Simulation summary

Formula; Space group; Case; Theory; Result
C30H20; P-1; -; AK13; computed smallest direct gap 1.671 eV
GaO₄V; I4₁/amd; -; MS-PBEl; computed smallest direct gap 3.631 eV
Pb₇Se₃Te₄; R-3m; +1.6% uniaxial strain along [0001]; SCAN; computed smallest direct gap 0.783 eV
Be2Cd3SSe4; I-4m2; -; GW (G₀W₀@r2SCAN); computed smallest direct gap 2.185 eV
cubic O₆Pb₂ScTa; Fm-3m; at 6 GPa; r2SCAN; computed smallest direct gap 3.083 eV
AlPo₂Tl; I4/mcm; +3% biaxial strain in the (001) plane; HSE06; "computed smallest direct gap 0.698 eV; median energy of the optical transitions 3.650 eV; energy relative to the unstrained cell 7.689 meV/atom; mean in-plane stress, positive in tension 1.051 GPa"
Ag₂BaSe₂SiTe₂; Fmm2; +2% uniaxial strain along [001]; WC; computed smallest direct gap 0.733 eV
In₂SeTe; P-3m1; -; GW (G₀W₀@r2SCAN); computed smallest direct gap 1.042 eV
Sr3Ga3Si2SbO14; P321; on the lattice of Ba3Ga3Si2SbO14; HSE06; "computed smallest direct gap 5.102 eV; median energy of the optical transitions 12.06 eV"
PtS₄Sn; P-4m2; -; r2SCANh; computed smallest direct gap 2.444 eV
As₂BiInSe₂Te₄; Pm; -; r2SCAN+rVV10; computed smallest direct gap 0.349 eV
H₃O₄P; Cm; at 2 GPa; rev-vdW-DF2; computed smallest direct gap 6.191 eV